Crystal & Theory & Remark & log10[k∞(200 °C)/s⁻¹] & log10[k∞(300 °C)/s⁻¹] & log10[k∞(400 °C)/s⁻¹] \\
\hline
gas-phase reaction ZnMe(OiPr) → ZnMe(OH) + propene & transition-state theory on r2SCAN-D4//PBE0-D3(BJ) & not checked against measurements & -12.6 & -7.9 & -4.6 \\
gas-phase reaction GeCl3(NHEt) → GeCl3(NH2) + C2H4 & transition-state theory on ωB97M(2)//PBE0-D3(BJ) & not checked against measurements & -20.1 & -14.2 & -10.0 \\
the gas-phase reaction ZrCl3(NHMe) → ZrHCl3 + HN=CH2 & transition-state theory on ωB97M-V//PBE0-D3(BJ) & not checked against measurements; the saddle lies below the separated products & -8.1 & -3.9 & -1.3 \\
gas-phase reaction TiCp2Et2 → TiCp2HEt + C2H4 & transition-state theory on PBE0-D3(BJ) & not checked against measurements & -1.9 & 0.7 & 2.5 \\
gas-phase reaction GeMe3(NEt2) → GeHMe3 + EtN=CHMe & transition-state theory on ωB97M-V//PBE0-D3(BJ) & not checked against measurements & -21.5 & -15.4 & -11.1 \\
gas-phase reaction TaF4(NEtMe) → TaHF4 + MeN=CHMe & transition-state theory on CCSD(T)//PBE0-D3(BJ) & not checked against measurements; the saddle lies below the separated products & -6.1 & -2.8 & -0.4 \\
gas-phase reaction Al(tBu)3 → AlH(tBu)2 + Me2C=CH2 & transition-state theory on r2SCAN-D4//PBE0-D3(BJ) & not checked against measurements & 1.2 & 3.3 & 4.8 \\
gas-phase reaction GaCl2(NEt2) → GaCl2(NHEt) + C2H4 & transition-state theory on CCSD(T)//PBE0-D3(BJ) & not checked against measurements & -20.1 & -14.2 & -10.0 \\
gas-phase reaction Si(NMe2)3(NEt2) → Si(NHEt)(NMe2)3 + C2H4 & transition-state theory on r2SCAN-D4//PBE0-D3(BJ) & not checked against measurements & -17.8 & -12.4 & -8.5 \\
gas-phase reaction HfCl3(NiPr2) → HfCl3(NHiPr) + propene & transition-state theory on ωB97M(2)//PBE0-D3(BJ) & not checked against measurements & -17.2 & -11.7 & -7.8 \\
gas-phase reaction Hf(NiPr2)(OMe)3 → Hf(NHiPr)(OMe)3 + propene & transition-state theory on r2SCAN-D4//PBE0-D3(BJ) & not checked against measurements & -17.0 & -11.7 & -8.0 \\
the gas-phase reaction Be(OtBu)2 → Be(OH)(OtBu) + Me2C=CH2 & transition-state theory on r2SCAN-D4//PBE0-D3(BJ) & not checked against measurements & -12.3 & -7.7 & -4.4 \\
gas-phase reaction SiMe3(NEt2) → SiMe3(NHEt) + C2H4 & transition-state theory on ωB97M-V//PBE0-D3(BJ) & not checked against measurements & -17.7 & -12.3 & -8.5 \\
gas-phase reaction Ca(OEt)2 → CaH(OEt) + MeCHO & transition-state theory on CCSD(T)//PBE0-D3(BJ) & not checked against measurements; the saddle lies below the separated products & -6.2 & -1.8 & 1.3 \\
gas-phase reaction SiHMe(OEt)2 → SiHMe(OH)(OEt) + C2H4 & transition-state theory on ωB97M(2)//PBE0-D3(BJ) & not checked against measurements & -16.0 & -10.9 & -7.2 \\
the gas-phase reaction InH2(OiPr) → InH2(OH) + propene & transition-state theory on ωB97M-V//PBE0-D3(BJ) & not checked against measurements & -14.4 & -9.5 & -6.0 \\
gas-phase reaction B(OEt)3 → B(OH)(OEt)2 + C2H4 & transition-state theory on CCSD(T)//PBE0-D3(BJ) & not checked against measurements & -16.9 & -11.4 & -7.6 \\
gas-phase reaction BH2(NiPr2) → BH2(NHiPr) + propene & transition-state theory on ωB97M(2)//PBE0-D3(BJ) & not checked against measurements & -24.6 & -17.7 & -12.9 \\
gas-phase reaction Zr(NMe2)3(OMe) → ZrH(NMe2)3 + HCHO & transition-state theory on ωB97M(2)//PBE0-D3(BJ) & not checked against measurements; the saddle lies below the separated products & -13.7 & -9.0 & -5.6 \\
gas-phase reaction AlH2(vinyl) → AlH + C2H4 & transition-state theory on PBE0-D3(BJ)//ωB97M-V & not checked against measurements & -15.7 & -10.7 & -7.1 \\
gas-phase reaction WO2HBr → WO2 + HBr & transition-state theory on PBE0-D3(BJ) & not checked against measurements; the saddle lies below the separated products & -24.7 & -17.5 & -12.4 \\
the gas-phase reaction InH2(NHtBu) → InH + tBuNH2 & transition-state theory on PBE0-D3(BJ) & not checked against measurements & -7.5 & -3.9 & -1.3 \\
gas-phase reaction Sc(tBu)3 → ScH(tBu)2 + Me2C=CH2 & transition-state theory on r2SCAN-D4//PBE0-D3(BJ) & not checked against measurements; the saddle lies below the separated products & 5.8 & 7.1 & 8.1 \\
gas-phase reaction Si(vinyl)(NMe2)3 → SiH(NMe2)3 + C2H2 & transition-state theory on ωB97M-V//PBE0-D3(BJ) & not checked against measurements & -27.0 & -19.9 & -14.9 \\
gas-phase reaction ZnH(iPr) → ZnH2 + propene & transition-state theory on ωB97M(2)//PBE0-D3(BJ) & not checked against measurements & -7.5 & -3.8 & -1.3 \\
the gas-phase reaction SiCl3(NMe2) → SiHCl3 + MeN=CH2 & transition-state theory on ωB97M(2)//PBE0-D3(BJ) & not checked against measurements & -22.9 & -16.6 & -12.2 \\
gas-phase reaction Pb(OEt)2 → Pb(OH)(OEt) + C2H4 & transition-state theory on CCSD(T)//PBE0-D3(BJ) & not checked against measurements & -14.6 & -9.6 & -6.1 \\
the gas-phase reaction In(OEt) → InH + MeCHO & transition-state theory on PBE0-D3(BJ)//ωB97M-V & not checked against measurements; the saddle lies below the separated products & -1.0 & 1.8 & 3.7 \\
gas-phase reaction SnH3(NEt2) → SnH2 + HNEt2 & transition-state theory on r2SCAN-D4//PBE0-D3(BJ) & not checked against measurements & -4.8 & -1.7 & 0.6 \\
gas-phase reaction TiCl3(NHMe) → TiHCl3 + HN=CH2 & transition-state theory on ωB97M-V//PBE0-D3(BJ) & not checked against measurements; the saddle lies below the separated products & -10.0 & -6.0 & -3.1 \\
gas-phase reaction WHCl4 → WCl3 + HCl & transition-state theory on PBE0-D3(BJ) & not checked against measurements; the products need a change of spin & -5.9 & -2.4 & 0.1 \\
gas-phase reaction NbH(OEt)4 → Nb(OEt)3 + EtOH & transition-state theory on CCSD(T)//PBE0-D3(BJ) & not checked against measurements; the saddle lies below the separated products & -8.2 & -4.4 & -1.7 \\